First-principles data

Task: estimate the r²SCAN+rVV10 result for Nd3AlN (Pm-3m).
Answer: ΔHf -0.92 eV per atom

Task: estimate the G₀W₀@r²SCAN result for β-SnF2 (P212121) (start: r²SCAN).
Answer: minimum direct band gap Eg (G0W0 on r2SCAN) 6.16 eV and offset of the smallest direct gap above the band gap in G0W0 starting from r2SCAN 0.56 eV

Task: estimate the GGA-PBE result for BaRh₃B₂ (P6/mmm).
Answer: volume per atom 14.2 Å^3/atom

Task: estimate the r²SCAN result for Nb₅Sb₄ (I4/m).
Answer: density ρ 8.18 g/cm3, formation energy ΔEcp relative to the most competing phases -24 meV/atom, cohesive energy of the solid 5.07 eV per atom and DOS at the Fermi level 0.46 per eV per atom
Measurements on Nb5Sb4 (I4/m) find a density of 8.17 g/cm³.

Task: estimate the r²SCAN result for LiYRh₃Ir (R3m).
Answer: volume per atom 16.6 Å^3/atom

Task: estimate the r²SCAN+rVV10 result for Ba₂Mn₂Sb₂O (P6₃/mmc).
Answer: net magnetic moment μ 0.00 Bohr magnetons per atom

Q: What does r²SCAN+rVV10 give for cadmium hydroxide bromide (Cd(OH)Br) (P3m1)?
A: The net magnetic moment μ is 0.00 Bohr magnetons per atom.

Task: estimate the HSE result for Na2SrO2 (P-3m1).
Answer: computed minimum direct band gap 4.34 eV